Computed values

The (010) surface of Ag2CdSiS3Te [Cm] (11.8 Å film) was studied in TM (remark: doubtful: it includes the strain energy of another functional's geometry), where its surface energy σ equals 0.38 J m⁻². The (010) surface of Ba6O5F [C2/m, No. 12] (11.6 Å thick film) was studied in r²SCAN+D3(BJ), where its surface energy σ equals 1.02 J m⁻². The (110) surface of GaInSb2 [Pmc21, No. 26] (15.4 Å thick film) was studied in SCAN+rVV10 (remark: doubtful: it includes the strain energy of another functional's geometry), where its surface energy σ equals 0.54 J m⁻². The (110) surface of PbNiTh [F-43m, No. 216] (7.0 Å thick film) was studied in TM (remark: doubtful: it includes the strain energy of another functional's geometry), where its surface energy σ equals 1.56 J m⁻². The (010) surface of In4HgSe3 [Pmn21] (8.0 Å film) was studied in PET-OMat-S (machine-learned potential), where its surface energy σ equals 0.17 J m⁻². The (110) surface of Ca2Cr3O8 [C2/m] (5.1 Å film) was studied in PET-OMat-S (machine-learned potential), where its surface energy σ equals 0.59 J m⁻². Within MACE-MPA-0 (machine-learned potential), the (010) surface of PtNiCu6 [C2/m] (3.6 Å film) is found to have a surface energy σ of 1.52 J m⁻². The (100) surface of Y2Ge5 [Pmmn, No. 59] (9.7 Å thick film) was studied in vdW-DF3-opt1 (remark: doubtful: it includes the strain energy of another functional's geometry), where its surface energy σ equals 1.18 J m⁻².